First-principles data

Crystal, Case, Theory, Wiberg index of the zirconium–carboxyl oxygen bond, Minimum Zr–OH Wiberg bond order, Largest Zr–hydroxide Wiberg bond order, Lowest Zr–OH2 Wiberg bond index, Largest Zr–O(water) Wiberg bond index
aqueous [Zr(C2H3O2)(OH)2(H2O)5]⁺, "dodecahedral, singlet, ligand bound by 1 carboxyl O; ligand, in any protonation state: acetate", ωB97M-V/SMD//B3LYP-D4 with no outer waters, 0.45, 0.81, 0.84, 0.27, 0.32